Computed values

hybrid DFT (HSE06) predicts that Cd substituting for Ga complexed with Mn substituting for Ga in wurtzite gallium nitride (charge +1, spin 1, about Cs symmetry, nucleus: Ga with 4 N at 1.93 to 2.04 Å, 3.18 Å from the atom with the most spin) has a quadrupole coupling eQVzz/h of ⁶⁹Ga of 26.0 MHz, a field-gradient asymmetry η of 0.03, a net spin on the atom (in its Voronoi cell) of 0.006 electrons, a net s spin on the atom (in its PAW sphere) of 0.003 electrons, a net p spin on the atom (in its PAW sphere) of 0.005 electrons and a net d spin on the atom (in its PAW sphere) of -0.001 electrons.
r2SCAN on HSE06 geometries predicts that Al substituting for Zr complexed with Ga substituting for Hf in ordered Hf0.5Zr0.5O2 (Pc, no. 7) (polar orthorhombic phase, Hf and Zr in alternate (001) planes, charge -1, spin 1/2, about C1 symmetry, nucleus: Ga with 5 O at 1.92 to 2.12 Å, part of the defect, 2.31 Å from the atom with the most spin) (remark: this charge is never the stable one) has a quadrupole coupling eQVzz/h of ⁶⁹Ga of 33.7 MHz and a net spin on the atom (in its Voronoi cell) of -0.004 electrons.
r2SCAN on HSE06 geometries gives Be on Ga's site next to In on Ga's site in beta-Ga2O3 (C2/m) (charge +1, spin 1, on the Ga site with 4 O at a mean 1.84 Å and the Ga site with 6 O at a mean 2.00 Å, about C1 symmetry, nucleus: Ga with 4 O at 1.82 to 1.93 Å, 3.2 Å from the atom with the most spin) (remark: the sign means little, as η is near 1) a quadrupole coupling eQVzz/h of ⁶⁹Ga of 27.3 MHz.
hybrid DFT (HSE06) predicts that Ga substituting for Al complexed with an Al vacancy in corundum (alumina) (charge 0, spin 3/2, about C1 symmetry, nucleus: Ga with 6 O at 1.87 to 2.06 Å, part of the defect, 2.03 Å from the atom with the most spin) (remark: a state with opposed spins is lower; the ground state is unsure) has a quadrupole coupling eQVzz/h of ⁶⁹Ga of 13.7 MHz, a field-gradient asymmetry η of 0.26, a net spin on the atom (in its Voronoi cell) of -0.006 electrons, a net s spin on the atom (in its PAW sphere) of -0.005 electrons, a net p spin on the atom (in its PAW sphere) of -0.007 electrons and a net d spin on the atom (in its PAW sphere) of 0.003 electrons.